DFT results

* an extra Rh atom in amorphous silicon oxycarbide with 9% C and no H, charge +1, Fermi level at mid-gap, mean over cells' lowest sites: PBEsol on r2SCAN geometries (remark: not checked against measurements; the glass is a bond-switching model; this method may prefer other sites) solution energy (against bulk Rh) 3.61 eV, solution energy (against a free Rh atom) -3.06 eV
* Ti-O bond breaking by F⁻(aq) in TiO2 modeled as a TiF3-OTi(OH)3 cluster, 3 additional explicit waters, etchant concentration 1 mol/L, via initial coordination of the entering group to the metal: r2SCAN-D4/SMD//B3LYP-D4 (remark: this method missed its lab check; the metal has fewer neighbors than in many solids, so may react far more easily than its film; the metal may hold too few waters; ωB97M-V's barriers on metals are below measured ones; forms with a further bridge, which can be much lower, were left out) log10 of the Eyring rate per bond in s⁻¹ (25 °C, 1 mol/L of etchant) 4.2